Simulation summary

Within HSE06+D3(BJ), Sn6Se11S (space group Cm) (remark: doubtful: it includes the strain energy of another functional's geometry) is found to have an energy of mixing ΔE_mix (reference states: SnS₂ and SnSe₂, both in space group R-3m) of 2.830 meV/atom.